First-principles data

We ran ωB97X-D3(BJ) on the gas-phase abstraction Rh(MeCp)(chd) + Br → Rh(cyclo[C(CH2)CHCHCHCH])(chd) + HBr (chd: 1,3-cyclohexadiene) and found that its length of the reacting C–H bond in the first reactant is 1.10 Å, its MBO of the reacting C–H bond in reactant 1 is 0.96, its Hirshfeld charge of Rh in the first reactant is 0.33 e and its q(C) at the reaction center of reactant 1 (Hirshfeld) is -0.11 e.
We ran ωB97X-D3(BJ) on the gas-phase abstraction Ru(chd)(CO)3 + O → Ru(cyclo[CH2CHCHCHCHCH])(CO)3 + OH (chd: 1,3-cyclohexadiene) and found that its length of the reacting C–H bond in the first reactant is 1.10 Å, its MBO of the reacting C–H bond in reactant 1 is 0.94, its Hirshfeld charge of Ru in the first reactant is 0.28 e and its q(C) at the reaction center of reactant 1 (Hirshfeld) is -0.08 e.